First-principles data

With HSE06 hybrid DFT, we obtain for a complex of an oxygen atom occupying a nitrogen lattice site and a carbon atom occupying a silicon lattice site (O_N–C_Si) in β-Si₃N₄ (charge -2, spin 1/2, on the N site with 3 Si at a mean 1.74 Å, about C1 symmetry, nucleus: Si with 4 N at 1.74 to 1.76 Å, 2.92 Å from the atom with the most spin) (remark: the isotropic part lacks core polarization) an isotropic ²⁹Si hyperfine coupling a of -33.4 MHz and an axial ²⁹Si hyperfine coupling b (A∥ = a + 2b) of -2.78 MHz.
Calculations on the reaction O-Si(OEt)3* + H2O → O-Si(OH)(OEt)2* + EtOH (co-reactant's ligand exchange; following O-H* + Si(OEt)4 → O-Si(OEt)3* + EtOH; the grafted Si is bonded to one O of the surface) on amorphous InGaZnO₄ surface with an OH density of 6.9 nm⁻² (1.16 nm² cell) with transition-state theory on HSE06-D3(BJ)//r2SCAN+rVV10 (remark: r2SCAN+rVV10 missed its lab check on barriers; one patch of a glass that a learned potential made; the barrier may be largely the molecule's release from another site) yield a log10 of the rate of crossing the barrier in s⁻¹ (from the gas at 1 Torr, per free site, 100 °C) of -5.3, a log10 of the rate of crossing the barrier in s⁻¹ (from the gas at 1 Torr, per free site, 200 °C) of -4.1, a log10 of the rate of crossing the barrier in s⁻¹ (from the gas at 1 Torr, per free site, 300 °C) of -3.2, a log10 of the rate of crossing the barrier in s⁻¹ (from the gas at 1 Torr, per free site, 400 °C) of -2.6, a log10 of the rate constant of crossing the barrier in s⁻¹ (from the adsorbed state, 100 °C) of -4.9 and a log10 of the rate constant of crossing the barrier in s⁻¹ (from the adsorbed state, 200 °C) of -1.3.
With r2SCAN-D4//ωB97X-D3(BJ), we obtain for the gas-phase dissociative electron attachment e⁻ + Cu(NMe2)2 → Cu(NMe2) + NMe2⁻ (remark: not checked against measurements) a thermochemical threshold energy at 0 K of 2.61 eV.
With DFT-LDA, we obtain for a perovskite cell of 4 SrTiO₃ units with co-substitution of 1 Ti by Ta and 1 O by N (lowest arrangement found, stress-free, space group P4, pseudocubic axes a ≤ b ≤ c) (remark: not checked against measurements; omits the quantum motion that keeps real SrTiO3 non-polar; includes local shifts around the defects) a mean polar displacement of Ti along a of 0.000 Å, a mean polar displacement of Ti along b of 0.000 Å and a mean polar displacement of Ti along c of 0.077 Å.